Mg2GeSiAs4 (space group I-4, #82) | r²SCAN | density: 3.880 g/cm³ | mean distance to the nearest neighbour: 2.433 Å | lattice constant a: 5.939 Å | lattice constant c: 10.90 Å | mean distance from the As site to its 4 nearest neighbours: 2.507 Å
AgSbTe2 (space group Pnma) | MACE-MPA-0+D3(BJ) (machine-learned potential) | energy of formation: 0.0 eV/atom; vs lab value: AgSbTe2 (Fm-3m): formation enthalpy = -44.5 kJ/mol, or -0.115 eV/atom (298 K, EMF)